Calculated properties

(001)-oriented polar orthorhombic ZrO2 (space group Pca2_1) between short-circuited (110)-oriented molybdenum electrodes, 8 cation planes thick, bcc Mo strained to fit the film, abrupt single-domain model, polarization counted from cubic fluorite, with 1/2 O removed and 1/2 F added for each outermost cation at its top interface, polarized away from the top interface, planes counted from the interface that the polarization points away from by r2SCAN+rVV10 (remark: not checked against measurements) → average Bader charge of the cations in cation plane 1 2.44 e, average Bader charge of the cations in cation plane 2 2.68 e, average Bader charge of the cations in cation plane 3 2.68 e, average Bader charge of the cations in cation plane 4 2.68 e, average Bader charge of the cations in cation plane 5 2.68 e, average Bader charge of the cations in cation plane 6 2.68 e
Mn substituting for Ru at the coincidence interface of RuAl(110) with O-terminated α-quartz SiO2(0001), one solute atom per 1.26 nm², matched at 10:6 surface cells, rotated by 0°, SiO2 strained by 1.1% and -1% by DFT-r2SCAN (remark: not checked against measurements; an idealized interface, with no sites tried inside the SiO2; the partner has distorted; the host has moments that may be an artifact; the interface was relaxed in a higher electronic state) → min E_seg vs. substitutional solute in bulk RuAl (E_seg < 0: segregation favored) -1.51 eV
gaseous AlH3(OH2), name: aquatrihydridoaluminium by binary-encounter-Bethe (BEB) theory on G0W0 levels//ωB97X-D3(BJ) (remark: not checked against measurements) → electron-impact ionization rate constant (Maxwellian EEDF, Te = 2 eV) 2.5e-16 m³/s, electron-impact ionization rate constant (Maxwellian EEDF, Te = 3 eV) 2e-15 m³/s, electron-impact ionization rate constant (Maxwellian EEDF, Te = 5 eV) 1.2e-14 m³/s, electron-impact ionization rate constant (Maxwellian EEDF, Te = 10 eV) 5.7e-14 m³/s
clean (111) surface of copper, one impact of a neutral 5 eV Cl atom, normal incidence, impact line 0.71 Å from one top Cu atom and 1.90 Å from another top Cu atom, slab at 0 K by r2SCAN molecular dynamics (remark: the total energy wasn't well conserved; one trajectory, not a mean) → max. recoil energy (target Cu atoms) 4.53 eV
β-Si3N4(0001) with a mixed termination of 6.0 NH2 nm⁻² and 6.0 NH nm⁻², etch step (*N)2(*NH)Si(CH3) + HF(g) + H2O(g) → (*N)2SiF(CH3)···*NH2 + H2O(g) (HF adding across the Si-N back bond (to *NH), with H2O as the proton's relay), 1.50 nm² slab model by r2SCAN+rVV10 → HOMO level of the slab before the etch step (E_vac = 0) -4.31 eV, E_LUMO − E_vac of the slab before reaction -0.57 eV, highest occupied eigenvalue of the reacted slab, referenced to the vacuum level, with no gas-phase products present -4.47 eV, vacuum-referenced energy of the slab's lowest unoccupied state after reaction and desorption of any volatile product -0.73 eV
WSi2N4/WSi2N4 bilayer at 0° twist in AbBcBbA BcCaCcB registry, biaxially strained by +4%, stacking written from the bottom layer up, anion sites capitalized by rev-vdW-DF2 (remark: not checked against measurements) → vertical distance between the nearest atomic planes of adjacent layers 2.970 angstrom, electrostatic potential jump from the vacuum below to the vacuum above 217.5 mV, interlayer shear mode (SM) frequency for rigid layers 17.1 cm-1, interlayer breathing mode of rigid layers 27.7 cm-1, difference in mean electrostatic potential at the atomic sites (upper layer minus lower) 213.1 mV
a-In-Zn-O (cation ratio In:Zn = 1:2), O atom (neighbours Zn at 1.96 Å (which has 4 O), Zn at 1.99 Å (4 O), Zn at 1.99 Å (5 O), In at 2.19 Å (4 O); 2.51 Å from the defect) at an O vacancy with one H 2.9 Å away (charge -1; as H on metal; the missing O was bonded to 1 In and 3 Zn; the metals nearest to the vacant site are Zn at 1.5 Å, Zn at 1.6 Å, Zn at 1.9 Å, In at 2.7 Å and In at 2.9 Å) by LAK on r2SCAN geometries (remark: such values missed their lab check; a learned potential made the glass; metals trap two of the electrons, and in HSE06 such forms are almost never as stable as charge +1) → oxygen-17 quadrupolar coupling C_Q -2.38 MHz, η (EFG) 0.51
Ga2O3 in the amorphous phase, O atom (bonded to 3 Ga; 3.60 Å from the defect) at interstitial H (charge -1; as a hydroxyl; nearest metals Ga at 2.3 Å, Ga at 2.5 Å, Ga at 2.7 Å, Ga at 2.8 Å and Ga at 3.0 Å) by HSE06 on r2SCAN geometries (remark: such values missed their lab check; a learned potential made the glass; metals trap two of the electrons; includes a lasting rearrangement of the glass) → oxygen-17 quadrupolar coupling C_Q 5.37 MHz
diamond cubic Si [Fd-3m], Bi on Si's site next to C on Si's site, charge 0, spin 1/2, about C3v symmetry, nucleus: Si with 3 Si at 2.33 to 2.34 Å and 1 Bi at 2.65 Å, 4.42 Å from the atom with the most spin, mean of 3 alike by r2SCAN on HSE06 geometries → spin-up minus spin-down electron count in the atom's Voronoi cell 0.083 electrons
the first transition state in the aqueous cleavage of the Si-Ge bond of Si(OH)F2-GeH3 (a cluster model of SiGe) by F⁻, 3 further explicit waters, etchant at 1 mol/L, associative path; at this point: Si-F forms by ωB97M-V/SMD//B3LYP-D4 → WBI of the Si–Ge bond to the leaving group 0.91, q_IAO(central Si) 1.65 e, intrinsic atomic orbital (IAO) charge of the departing germanium 0.16 e, WBI(Si–F, forming) 0.16
reaction Me-amd* → CH3NC(CH3)NCH2* + H* on Ru(10-15) precovered with 23.6 B per nm², 1.35 nm² cell, Me-amd: N,N'-dimethylacetamidinate by optB88-vdW//rev-vdW-DF2 (remark: the same calculation in rev-vdW-DF2 missed its lab check on clean surfaces' barriers; the surface itself rearranges; the barrier may be far too high, as the path may not begin at the reactant's lowest pose; the search may have missed a lower arrangement of the layer; the barrier may be too low, as DFT didn't follow the whole path) → Ea,rev (from separately adsorbed products) 2.22 eV
ZrSiO4 [I41/amd], vacancy of O next to a vacancy of O, charge -3, spin 1/2, about C1 symmetry, nucleus: O with 1 Si at 1.62 Å and 2 Zr at 2.11 to 2.28 Å, 2.28 Å from the atom with the most spin by DFT-HSE06 → principal component of A(¹⁷O) with the smallest absolute value -0.99 MHz, ¹⁷O principal hyperfine coupling constant (middle by magnitude) -1.41 MHz, ¹⁷O A-tensor eigenvalue of largest magnitude -12.6 MHz, A_iso^core(¹⁷O) 2.43 MHz